DFT results

[HSE06 on r2SCAN geometries] amorphous Ga-Zn mixed oxide with a molar Ga-to-Zn ratio of 5:1, Ga atom (bonded to 4 O at 1.86 to 1.91 Å), sample 6, generated by quenching, no defect introduced (remark: such values missed their lab check; a learned potential made the glass; the sign means little, as η is near 1): quadrupole coupling C_Q of ⁷¹Ga = -18.2 MHz
[optB88-vdW//rev-vdW-DF2] CO loss from cyclo[C(CO)CCHCHCH]* on Pt(111) to give cyclo[CCCHCHCH]* and CO* (remark: the same calculation in rev-vdW-DF2 missed its lab check): activation barrier from the adsorbed reactant = 0.95 eV
[r2SCAN-D4/SMD//B3LYP-D4] Si–Ge bond oxidation in Si(GeH₃)₂(OH)-GeH₃ (SiGe cluster model) by aqueous H₂SO₅, microsolvated by 3 additional waters, 1 M etchant with its components preassociated, oxidation via a stepwise route (remark: this method missed its lab check): Gibbs energy of the reactant complex relative to the separated reactants (25 °C) = 14.0 kJ/mol, Gibbs energy of the intermediate relative to the separated reactants (adduct, 25 °C) = 78.5 kJ/mol, Gibbs energy of the second transition state relative to the separated reactants (Ge-O forms, Si-Ge breaks, O-O breaks and 2 H transfers, 25 °C) = 48.3 kJ/mol, Gibbs energy of the product complex relative to the separated reactants (25 °C) = -426.2 kJ/mol
[HSE06] zinc blende GaAs, complex of an O dopant on an As site and a Si dopant on a Ga site, charge -1, spin 1/2, about Cs symmetry, nucleus: Ga with 3 As at 2.53 to 2.69 Å and 1 Ga at 2.84 Å, with the most spin, mean of 2 alike (remark: this charge is never the stable one; the isotropic part lacks core polarization): isotropic ⁶⁹Ga hyperfine coupling a = 2601 MHz, axial ⁶⁹Ga hyperfine coupling b (A∥ = a + 2b) = 17.1 MHz
[r2SCAN+rVV10 on rescaled rev-vdW-DF2 geometries] subsurface Cl_i in PtSi(011) (Si termination), b < a < c setting, Cl coverage 1.3 nm⁻², lowest-energy site 2.37–4.73 Å deep (remark: the same calculation in rev-vdW-DF2 missed its lab check on pure metals; metastable, as a structure with a displaced host atom lies lower): absorption energy (Cl taken from gaseous HCl minus ½ H2, negative if exothermic) = 5.43 eV, energy relative to Cl on the surface = 7.14 eV
[HSE06] cubic SrTiO3 in Pm-3m, P on O's site, with the pure elements as reservoirs (remark: an unsure finite-size correction; not checked against measurements): formation energy with Fermi level in mid gap = 0.55 eV, most stable charge with Fermi level in mid gap = 7 e, formation energy with Fermi level at valence band top (charge +7) = -11.11 eV
[HISS] diamond (C), substitutional N, N↑ − N↓ equivalent to 0 μB at q = +1 and 1 μB at q = 0 (remark: such values missed their lab check): relaxation energy (charge +1, from the geometry of charge 0) = 1.52 eV, Huang Rhys factor (charge +1, from the geometry of charge 0) = 15, effective phonon energy (charge +1, along the +1/0 configuration coordinate) = 104 meV, relaxation energy (charge 0, from the geometry of charge +1) = 1.74 eV, Huang Rhys factor (charge 0, from the geometry of charge +1) = 20, effective phonon energy (charge 0, along the +1/0 configuration coordinate) = 88 meV
[harmonic transition-state theory on rev-vdW-DF2] SiH₃CH₃* → SiH₂CH₃* + H* on Si-terminated tetragonal WSi₂(112) with 14.5 preadsorbed Si atoms/nm², slab area 1.24 × 10⁻¹⁴ cm² per cell (remark: this method missed its lab check on clean surfaces' barriers; the surface itself rearranges; the layer rearranges into a lower form than its reference; the search may have missed a lower arrangement of the layer): log10 of the reaction probability per collision from the gas (300 °C) = -1.9
[r2SCAN] amorphous Ga-Zn mixed oxide with a molar Ga-to-Zn ratio of 1:2, Zn atom (bonded to 4 O; 3.74 Å from the defect) at an O vacancy (charge 0; the missing O was bonded to 3 Ga; nearest metals Ga at 1.4 Å, Ga at 1.7 Å, Ga at 2.4 Å, Zn at 3.4 Å and Zn at 3.7 Å) (remark: such values missed their lab check; a learned potential made the glass; includes a lasting rearrangement of the glass): quadrupole coupling C_Q of ⁶⁷Zn = 11.3 MHz, field-gradient asymmetry η = 0.83
[r2SCAN] Ga₂O₃ in the amorphous state, O atom (bonded to 3 Ga; 3.26 Å from the defect) at an O vacancy with one H 2.6 Å away (charge -1; as H on metal; the missing O was bonded to 4 Ga; the metals nearest to the vacant site are Ga at 1.5 Å, Ga at 1.8 Å, Ga at 2.3 Å, Ga at 2.3 Å and Ga at 3.3 Å) (remark: such values missed their lab check; a learned potential made the glass; metals trap two of the electrons): quadrupole coupling C_Q of ¹⁷O = 5.53 MHz, field-gradient asymmetry η = 0.60
[r2SCAN+rVV10] Au cluster of 4 atoms on β-Si₃N₄(101̄0) carrying 4.5 NH₂/nm² and 4.5 NH/nm², most stable isomer not lying flat on the surface: shortest Au-Au distance within the cluster = 2.50 Å, shortest distance to a surface N atom = 2.18 Å, net Bader charge on the cluster = -0.46 e, net Hirshfeld spin moment on the cluster = 0.0 μB, adhesion energy against the free cluster frozen in this shape (positive if bound) = 4.42 eV
[BEEF-vdW on rescaled rev-vdW-DF2 geometries] outward diffusion of S at the Si-terminated CoSi2(111) surface, 2.0 S atoms/nm², from its most stable site 2.58 to 5.16 Å deep to that up to 2.58 Å deep (remark: not checked against measurements; the thin clean slab is slightly more stable with its upper planes slid; metastable, as a structure with a displaced host atom lies over 1 eV lower; the saddle leads to a state with a displaced host atom; not the effective barrier, as the route passes a lower minimum that would trap the atom): energy of the saddle point relative to the starting site (without zero-point energy) = 0.23 eV